Calculated properties

RPBE predicts that the (001) orthorhombic NiRh3 surface [Cmcm] (remark: on (001), nearest to Ni) has a RPBE energy of N2 fragments coadsorbed on neighboring sites of 0.19 eV. RPBE gives the (010) triclinic Sc7ZrNiCuGe6 surface [P-1] (remark: on (010), next to Cu, Ge and Sc) a RPBE energy of N2 fragments coadsorbed on neighboring sites of -1.65 eV. RPBE gives the (101) orthorhombic LuRhAl surface [Pnma] (remark: on (101), next to Al, Lu and Rh) a RPBE energy of N2 fragments coadsorbed on neighboring sites of -0.73 eV.